{"formula": "(1 0 0)-oriented Ho1 Ru2 Si2 surface", "sg": "I4/mmm, #139", "case": "thickness t = 4.1 Å", "xc": "GGA-PBEsol", "vacuum work function [eV]": 4.32}
{"formula": "(1 0 0)-oriented Pd5 Sn1 surface", "sg": "C2/m, #12", "case": "thickness t = 12.4 Å", "xc": "HSEsol", "vacuum work function [eV]": 4.75}
{"formula": "(0 0 1)-oriented Cu1 Nb1 Te2 surface", "sg": "P21/m, #11", "case": "thickness t = 20.6 Å", "xc": "r²SCAN", "vacuum work function [eV]": 4.21}
{"formula": "(1 0 1)-oriented Cu1 Ir4 surface", "sg": "I4/m, #87", "case": "thickness t = 9.6 Å", "xc": "HSE", "vacuum work function [eV]": 4.81}
{"formula": "(10-11)-oriented Mo3 N2 surface", "sg": "R-3m, #166", "case": "thickness t = 4.9 Å", "xc": "GGA-PBEsol", "vacuum work function [eV]": 4.59}
{"formula": "(1 0 0)-oriented Nb2 Pd1 surface", "sg": "I4/mcm, #140", "case": "thickness t = 12.6 Å", "xc": "BEEF-vdW", "vacuum work function [eV]": 4.29}
{"formula": "ScTi2Fe3", "sg": "P4/mmm", "case": "(101) surface, 11.2 Å film", "xc": "optPBE-vdW", "remark": "doubtful", "vacuum work function [eV]": 3.87}
{"formula": "(0 0 1)-oriented Ni1 Rh4 surface", "sg": "I4/mmm, #139", "case": "thickness t = 18.2 Å", "xc": "HSE12s", "vacuum work function [eV]": 5.24}
{"formula": "Sc4Pt2AgZn", "sg": "R-3m", "case": "(11-20) surface, 7.0 Å film", "xc": "HSE", "vacuum work function [eV]": 3.72}
{"formula": "Ti4GaS8", "sg": "F-43m", "case": "(001) surface, 4.9 Å film", "xc": "LDA", "vacuum work function [eV]": 4.93}
{"formula": "(1 1 0)-oriented half-Heusler MgPdSb surface", "case": "thickness t = 19.9 Å", "xc": "GGA-PBEsol", "vacuum work function [eV]": 4.41}
{"formula": "Eu1 Hg3", "case": "(0001) surface slab, thickness: approx. 8 Å", "xc": "r²SCAN", "remark": "not the ground state", "vacuum work function [eV]": 3.75}
{"formula": "(0 0 1)-oriented Ni1 Sc1 Ti1 surface", "sg": "Pnma, #62", "case": "thickness t = 3.7 Å", "xc": "HISS", "vacuum work function [eV]": 2.79}
{"formula": "LiCeCu2P2", "sg": "P-3m1", "case": "(11-20) surface, 4.0 Å film", "xc": "PBEsol+SOC", "vacuum work function [eV]": 3.22}
{"formula": "(0 0 1)-oriented B4 Co2 Ta1 surface", "sg": "Immm, #71", "case": "thickness t = 18.5 Å", "xc": "r²SCAN", "vacuum work function [eV]": 5.00}
{"formula": "(1 0 0)-oriented Ga2 Sc3 Zn7 surface", "sg": "C2/m, #12", "case": "thickness t = 4.2 Å", "xc": "r²SCAN", "remark": "doubtful", "vacuum work function [eV]": 3.93}
{"formula": "Sc3Ir2Cu", "sg": "Cmmm", "case": "(100) surface, 6.8 Å film", "xc": "HSE", "vacuum work function [eV]": 3.67}
{"formula": "(0 0 1)-oriented Cu1 Ge1 Ta1 surface", "sg": "Pnma, #62", "case": "thickness t = 14.7 Å", "xc": "HSE12s+SOC", "vacuum work function [eV]": 4.26}
{"formula": "PtAg8", "sg": "I4/mmm", "case": "(001) surface, 8.0 Å film", "xc": "SOGGA", "vacuum work function [eV]": 4.42}
{"formula": "WCr3", "sg": "Fm-3m", "case": "(110) surface, 10.3 Å film", "xc": "r²SCAN", "vacuum work function [eV]": 4.83}
{"formula": "HfRhPtIn", "sg": "I-4m2", "case": "(100) surface, 4.2 Å film", "xc": "GGA-PBEsol", "vacuum work function [eV]": 4.25}
{"formula": "(1 1 0)-oriented In1 Y2 Zn1 surface", "sg": "P4/mmm, #123", "case": "thickness t = 12.7 Å", "xc": "r²SCAN", "vacuum work function [eV]": 3.72}
{"formula": "(1 1 0)-oriented Ag1 Cu1 Hf1 In1 surface", "sg": "F-43m, #216", "case": "thickness t = 11.5 Å", "xc": "optB88-vdW", "vacuum work function [eV]": 4.72}
{"formula": "F6 K2 Na1 Zn1", "case": "(110) surface slab, approximately 9 Å thick, with Cl on the outermost F sites", "xc": "GGA-PBEsol", "vacuum work function [eV]": 6.07}
{"formula": "(1 0 1)-oriented In3 O2 Y6 surface", "sg": "I4/mmm, #139", "case": "thickness t = 9.1 Å", "xc": "GGA-PBEsol", "vacuum work function [eV]": 2.77}
{"formula": "Ga1 Se1", "case": "point defect V_{Ga}[0] in a sheet, supercell of 36 atoms", "xc": "HSE", "remark": "doubtful", "vacuum work function [eV]": 5.95}
{"formula": "MnFe3Co2", "sg": "Cmmm", "case": "(010) surface, 11.9 Å film", "xc": "GGA-PBEsol", "vacuum work function [eV]": 4.95}
{"formula": "(0 0 1)-oriented B1 Pd2 surface", "sg": "Pnnm, #58", "case": "thickness t = 7.8 Å", "xc": "r²SCAN", "vacuum work function [eV]": 4.97}
{"formula": "Ba5Mg", "sg": "C2/m", "case": "(100) surface, 13.6 Å film", "xc": "GGA-PBEsol", "vacuum work function [eV]": 2.46}
{"formula": "(1 0 0)-oriented Ca1 Se6 Sn4 surface", "sg": "Cmm2, #35", "case": "thickness t = 8.7 Å", "xc": "HSE", "vacuum work function [eV]": 4.92}
{"formula": "ZrVSb", "case": "(100) film, about 8 Å thick (on the ordered crystal's own axes)", "xc": "r²SCAN", "remark": "doubtful: the cells may be in different spin or electronic states, so their differences needn't come from the stated change", "vacuum work function [eV]": 4.21}
{"formula": "ZrCuGe", "sg": "P4/nmm", "case": "(001) surface, 13.3 Å film", "xc": "GGA-PBEsol", "vacuum work function [eV]": 3.21}